DFT results

## HfSSe in P63mc, hexagonal
LDA results
remark: doubtful
D(E) averaged from about 0.2 eV below to about 0.2 eV above EF: 0.150 states/eV per atom